Ge4Te3S (R-3m) (temperature: 600, bands: hse06, carriers: electrons, doping: 19) was studied in strained cells' stresses (r2SCAN+rVV10), where its longitudinal elastic modulus (AMSET input) equals 53 GPa. tetragonal CuHgCdInTe₄ (I-4, No. 82) (temperature: 600, bands: hse06, carriers: holes, doping: 19) was studied in strained cells' stresses (r2SCAN), where its longitudinal elastic modulus (AMSET input) equals 67 GPa. Within strained cells' stresses (r2SCAN), LaScTe3 (Pnma) (temperature: 600, bands: hse06, carriers: electrons, doping: 19) is found to have a longitudinal elastic modulus (AMSET input) of 80 GPa. Within strained cells' stresses (r2SCAN+rVV10), rhombohedral ordered Sn₀.₂Ge₀.₈Te (R3m, No. 160) (temperature: 600, bands: hse06, carriers: electrons, doping: 19) is found to have a longitudinal elastic modulus (AMSET input) of 72 GPa. Within strained cells' stresses (r2SCAN+rVV10), cubic AcAs (Fm-3m, No. 225) (temperature: 600, bands: hse06, carriers: electrons, doping: 19) is found to have a longitudinal elastic modulus (AMSET input) of 122 GPa. monoclinic Ba₄PdAs₂ (Cc, No. 9) was studied in strained cells' stresses (r2SCAN+rVV10), where its longitudinal elastic modulus (AMSET input) equals 56 GPa. Within strained cells' stresses (r2SCAN), rhombohedral PtI₂ (R-3, No. 148) is found to have a longitudinal elastic modulus (AMSET input) of 15 GPa. Within strained cells' stresses (r2SCAN+rVV10), orthorhombic BaMgHgSb₂ (Pnma, No. 62) (temperature: 600, bands: hse06, carriers: holes, doping: 19) is found to have a longitudinal elastic modulus (AMSET input) of 66 GPa. Within strained cells' stresses (r2SCAN+rVV10), Mg3Sb2 (P213) (temperature: 300, bands: hse06, carriers: electrons, doping: 19) is found to have a longitudinal elastic modulus (AMSET input) of 70 GPa. tetragonal CuAuInAlTe₄ (I-4, No. 82) (temperature: 600, bands: hse06, carriers: electrons, doping: 19) was studied in strained cells' stresses (r2SCAN), where its longitudinal elastic modulus (AMSET input) equals 79 GPa. Within strained cells' stresses (r2SCAN+rVV10), tetragonal MgHgCd₂S₄ (I-42m, No. 121) is found to have a longitudinal elastic modulus (AMSET input) of 84 GPa. MgSb2Te2Se2 (R-3m) (temperature: 300, bands: hse06, carriers: electrons, doping: 19) was studied in strained cells' stresses (r2SCAN+rVV10), where its longitudinal elastic modulus (AMSET input) equals 63 GPa. MgAs2Te2Se2 (R-3m) was studied in strained cells' stresses (r2SCAN+rVV10), where its longitudinal elastic modulus (AMSET input) equals 72 GPa. tetragonal InRhS₃ (I4₁/amd, No. 141) (temperature: 600, bands: hse06, carriers: electrons, doping: 19) was studied in strained cells' stresses (r2SCAN), where its longitudinal elastic modulus (AMSET input) equals 120 GPa. Within strained cells' stresses (r2SCAN+rVV10), monoclinic AuS (C2/m, No. 12) (temperature: 600, bands: hse06, carriers: holes, doping: 19) is found to have a longitudinal elastic modulus (AMSET input) of 51 GPa. Within strained cells' stresses (r2SCAN), rhombohedral Na₆LaSb₃ (R-3m, No. 166) is found to have a longitudinal elastic modulus (AMSET input) of 57 GPa.